Simulation summary

1. gaseous IrH(PF3)2, name: hydridobis(trifluorophosphine)iridium: binary-encounter-Bethe (BEB) theory on G0W0 levels//ωB97X-D3(BJ) (remark: not checked against measurements) maximum total electron ionization cross section σ_max 19.3 Å², E(σ_max) for electron-impact ionization 94 eV